Calculated properties

According to BEEF-vdW (VASP), chemisorbed O on 1 ML Rh/Ru(0001) after dosing 30 L of O₂ at 200 K has an E_ads of the last O atoms of -1.59 eV and an average E_ads of O of -1.64 eV.
According to the mean of r2SCAN and BEEF-vdW, O adsorbed on monolayer Os on Ag(111) under -3% strain has an adsorption energy of oxygen at a coverage of 1/4 ML of -3.49 eV, an oxygen adsorption energy for the coverage step from 1/4 to 1/2 ML of -3.18 eV, a ΔE_ads(O, 1/2 → 1 ML) of -2.04 eV, a Φ(1/4 ML) − Φ(clean) of -0.27 eV, a ν(O–surface) at 1/4 ML coverage of 373 cm-1 and a ΔE_swap of the top two layers with O adsorbed of 1.2 eV per atom.
At the r2SCAN meta-GGA level, the Cu Σ13(510) GB (structure 2) with C substituted for Cu at the tight site shows a segregation energy per defect of -0.96 eV, a GB energy of 0.59 J/m², a GB excess volume of 0.417 angstrom and a RA of 0.405 fΩ m².
According to kinetic Monte Carlo on r2SCAN (VASP), O on Mo(110) exposed to 1 L O₂ at 450 K has an oxygen coverage θO of 0.03 ML.
According to HSE06 hybrid DFT, P hopping along Si³⁺-NH(for O)-Si⁴⁺ at a rough Si(001)/SiO2 interface (across 5: Si-O-Si 129°) has a migration barrier height ΔEm of 0.99 eV.
According to HSE06 hybrid DFT, Si migration along the Si⁰-Si³⁺-O path at the Si(110)/SiO₂ interface (model A, entry 5, Si-Si bond length 2.39 Å, Si-O-Si bond angle 129°) has a final-state energy relative to the initial state of the hop of -0.01 eV.
At the r2SCAN meta-GGA level, a Σ13(134) Cu grain boundary with O at interstitial site 1 shows a GB excess volume of 0.486 angstrom and a RA of 0.547 fΩ m².
At the BEEF-vdW (VASP, free layers: 3, k points: 12, layers: 6, spin orbit: False) level, O adsorbed on the Re/Tc/Re(0001) sandwich structure shows an adsorption energy of oxygen at a coverage of 1/4 ML of -3.49 eV and a ν(O–surface) at 1/4 ML coverage of 524 cm-1.
According to CCSD(T) at the basis limit, the insertion reaction of AlF with the H₃Si–GeH₃ σ bond has an insertion barrier relative to separated reactants of 127.41 kJ mol⁻¹, an E(products) − E(reactants) of -63.23 kJ mol⁻¹ and a singlet–triplet separation of the inserting reagent of 321.59 kJ mol⁻¹.
At the LDA (VASP, on a learned potential's structure, mesh ang: 32) level, a Σ13(510) Mo grain boundary with C at interstitial site 1 shows a segregation energy per defect of -2.44 eV.
According to HSE06 + SOC, P_Si at the a-Ti₀.₅₀(Si,Ge)0.50/Si₀.₅Ge₀.₅ interface (sample 23, plane 3, site 1, coordinated by 4 Si) has a segregation energy E_seg from the bulk of -0.78 eV and an electron Schottky barrier shift ΔφBn of -0.719 eV.
At the r2SCAN (VASP, unrelaxed, k points: 4) level, the B dopant occupying Si site 2 in layer 3 of an amorphous Ti₀.₆₂(Si,Ge)0.38 contact to Si₀.₅Ge₀.₅ (2 Ge and 2 Si nearest neighbors, sample 1) shows a segregation energy E_seg from the bulk of -0.2 eV and an electron Schottky barrier shift ΔφBn of 0.380 eV.
According to the mean of r2SCAN and BEEF-vdW, oxygen on a monolayer of Co on Cu(111) has an adsorption energy of oxygen at a coverage of 1/4 ML of -2.97 eV, an oxygen adsorption energy for the coverage step from 1/4 to 1/2 ML of -2.03 eV, a ΔE_ads(O, 1/2 → 1 ML) of -1.64 eV, a Φ(1/4 ML) − Φ(clean) of 0.18 eV, a ν(O–surface) at 1/4 ML coverage of 463 cm-1 and a ΔE_swap of the top two layers with O adsorbed of 0.57 eV per atom.
According to HSE06 (VASP, on relaxed structures, arrangements: 3), hydrogen migration via the Si¹⁺-O-Si⁴⁺ route in Si(110)/SiO₂ interface model D (across path 16, ∠Si-O-Si = 140°) has a defect formation energy relative to the atom in c-Si of -0.09 eV.
At the ωB97M-V (PySCF, def2-TZVPD) level, the insertion reaction of BF with the H₃Si–SiH₃ σ bond shows an E(products) − E(reactants) of -138.99 kJ mol⁻¹.
According to HSE06 + SOC, the Sn dopant occupying Si site 1 in layer 3 of an amorphous Ti₀.₃₃(Si,Ge)0.67 contact to Si₀.₅Ge₀.₅ (1 Ge and 3 Si nearest neighbors, sample 3) has a segregation energy E_seg from the bulk of 0.3 eV and an electron Schottky barrier shift ΔφBn of -0.054 eV.
According to HSE06 + SOC, B substituting for Si in plane 4 (site 1, 4 Si neighbors) at the a-Ti₀.₅₀Si₀.₅₀/Si interface, sample 1 has a segregation energy E_seg from the bulk of -1.09 eV and an electron Schottky barrier shift ΔφBn of 0.620 eV.
According to r2SCAN (VASP, four layers), oxygen on Ir(111) at +3% strain has an adsorption energy of oxygen at a coverage of 1/4 ML of -2.01 eV and a Φ(1/4 ML) − Φ(clean) of 0.02 eV.
At the LDA (SIESTA, on a learned potential's structure, single-ζ) level, a Σ5(310) grain boundary in Cu with its roomy atom taken out shows a RA of 0.364 fΩ m².
At the r2SCAN (CP2K, on a learned potential's structure, mesh ang: 28, transmission mesh ang: 130) level, a (101̄1) Ru GB with S solute occupying the substitutional site with more free volume shows a RA of 0.618 fΩ m².
At the r2SCAN meta-GGA level, Ga substituting for Ge in atomic layer 1 (site 7, coordinated by 3 Ti, 2 Ge and 1 Si) in wide sample 3 of the interface between Si₀.₅Ge₀.₅ and amorphous Ti₀.₅₀(Si,Ge)0.50 shows a dopant-induced volume change of -0.549 Å³, an energy retained once the dopant has been removed of -6e-05 eV and a magnitude of the volume change remaining once the dopant is removed of 0.10 Å³.
According to r2SCAN (our DFT code, on a learned potential's structure, mesh ang: 48), a (112̄4) GB in Ru with C inserted in interstice 2 has a segregation energy per defect of -1.26 eV.
At the the mean of r2SCAN and BEEF-vdW level, chemisorbed O on 1 ML of Mo on Pd-covered Pt(111) shows an adsorption energy of oxygen at a coverage of 1/4 ML of -4.16 eV, an oxygen adsorption energy for the coverage step from 1/4 to 1/2 ML of -4.12 eV and a ΔE_swap of the top two layers with O adsorbed of 0.64 eV per atom.
According to r2SCAN (our DFT code), O₂ on W(110) precovered with 1/4 ML O has an O₂ dissociation barrier of 0.00 eV, a dissociative chemisorption energy ΔE_diss of O₂ of -8.36 eV and a φ of the starting surface before O₂ is added of 4.81 eV.